compound; space group; functional; cell volume per atom [Å^3/atom]
triclinic GeK2Li2O4; P-1; r2SCAN; 13.9